* Hg4NiF10 (C2/m): r2SCAN+U distance between the nearest nickel and fluorine atoms 1.98 Å, distance between the nearest mercury and fluorine atoms 2.28 Å
* Rb3Sm2AcTe6 (C2/m): r2SCAN+rVV10 distance between the nearest samarium and tellurium atoms 3.17 Å, distance between the nearest actinium and tellurium atoms 3.31 Å, distance between the nearest rubidium and tellurium atoms 3.57 Å
* LaPtAl (Pnma): r²SCAN distance between the nearest platinum and aluminum atoms 2.59 Å, distance between the nearest lanthanum and platinum atoms 2.93 Å
* C2H7CeO8S (P-1): r2SCAN+rVV10 distance between the nearest hydrogen and oxygen atoms 0.98 Å, distance between the nearest hydrogen and carbon atoms 1.08 Å, distance between the nearest carbon and oxygen atoms 1.27 Å, distance between the nearest oxygen and sulfur atoms 1.48 Å, distance between the nearest cerium and oxygen atoms 2.43 Å
* CsRbZnBr4 (P2_1/m): r2SCAN+rVV10 distance between the nearest zinc and bromine atoms 2.38 Å, distance between the nearest rubidium and bromine atoms 3.40 Å, distance between the nearest cesium and bromine atoms 3.61 Å
* NiHfAsO6 (P4_2nm): r2SCAN+U distance between the nearest arsenic and oxygen atoms 1.80 Å, distance between the nearest nickel and oxygen atoms 1.93 Å, distance between the nearest hafnium and oxygen atoms 2.02 Å
* calcium monosilicide (CaSi) (P2_12_12_1): r²SCAN minimum Si–Si interatomic distance 2.45 Å, distance between the nearest calcium and silicon atoms 2.97 Å
* FrAgPuS3 (Cmcm): r2SCAN+rVV10 distance between the nearest silver and sulfur atoms 2.47 Å, distance between the nearest plutonium and sulfur atoms 2.73 Å, distance between the nearest francium and sulfur atoms 3.56 Å
* MnBr2·4H2O (P2_1/c): r2SCAN+U+rVV10 distance between the nearest oxygen and hydrogen atoms 0.97 Å, distance between the nearest manganese and oxygen atoms 2.16 Å, distance between the nearest hydrogen and bromine atoms 2.29 Å
* Nd3Ni6Ga2 (Im-3m): r²SCAN distance between the nearest nickel and gallium atoms 2.49 Å, distance between the nearest neodymium and nickel atoms 2.82 Å
* HfRuGa2 (P21/m): r²SCAN minimum Ga–Ga interatomic distance 2.48 Å, distance between the nearest ruthenium and gallium atoms 2.54 Å, distance between the nearest hafnium and ruthenium atoms 2.71 Å
* Na2Co(CO3)(SO4) (P21): r2SCAN+U distance between the nearest carbon and oxygen atoms 1.25 Å, distance between the nearest sulfur and oxygen atoms 1.47 Å, distance between the nearest cobalt and oxygen atoms 2.04 Å, distance between the nearest sodium and oxygen atoms 2.23 Å
* NaLiMgSe2 (P3m1): r²SCAN distance between the nearest lithium and selenium atoms 2.52 Å, distance between the nearest magnesium and selenium atoms 2.53 Å, distance between the nearest sodium and selenium atoms 2.97 Å
* La4As2P (Cmcm): r2SCAN+rVV10 distance between the nearest lanthanum and arsenic atoms 2.92 Å, distance between the nearest lanthanum and phosphorus atoms 2.96 Å
* TlMnScSe3 (Cmcm): r2SCAN+rVV10 distance between the nearest manganese and selenium atoms 2.45 Å, distance between the nearest scandium and selenium atoms 2.73 Å, distance between the nearest thallium and selenium atoms 3.29 Å
* Rb2PdBr3F (Amm2): r2SCAN+rVV10 distance between the nearest palladium and fluorine atoms 2.05 Å, distance between the nearest palladium and bromine atoms 2.39 Å, distance between the nearest rubidium and fluorine atoms 2.88 Å
* Ca5Ni15B4 (P6_3/mmc): r²SCAN distance between the nearest nickel and boron atoms 2.00 Å, minimum Ni–Ni interatomic distance 2.47 Å, distance between the nearest calcium and nickel atoms 2.83 Å
* BaYSn (P4/nmm): r²SCAN distance between the nearest yttrium and tin atoms 3.22 Å, distance between the nearest barium and tin atoms 3.74 Å
* Gd2H2IBr3 (P3m1): r2SCAN+rVV10 distance between the nearest gadolinium and hydrogen atoms 2.25 Å, distance between the nearest gadolinium and bromine atoms 2.95 Å, distance between the nearest hydrogen and iodine atoms 3.10 Å
* ZrAgAu6 (C2/m): r²SCAN minimum Au–Au interatomic distance 2.89 Å, distance between the nearest zirconium and gold atoms 2.91 Å, distance between the nearest silver and gold atoms 2.92 Å
* PuAgGa (P-6m2): r²SCAN distance between the nearest silver and gallium atoms 2.78 Å, minimum Pu–Pu interatomic distance 3.07 Å
* Ti2PdPtCu2In2 (P-4m2): r²SCAN distance between the nearest copper and indium atoms 2.71 Å, distance between the nearest palladium and indium atoms 2.71 Å, distance between the nearest titanium and copper atoms 2.72 Å, distance between the nearest titanium and platinum atoms 2.72 Å
* K2NaTlBr6 (P2_1/c): r2SCAN+rVV10 distance between the nearest thallium and bromine atoms 2.74 Å, distance between the nearest sodium and bromine atoms 2.88 Å, distance between the nearest potassium and bromine atoms 3.25 Å
* Ba2SiS8O28 (P2_1/c): r²SCAN distance between the nearest sulfur and oxygen atoms 1.42 Å, distance between the nearest silicon and oxygen atoms 1.77 Å, distance between the nearest barium and oxygen atoms 2.68 Å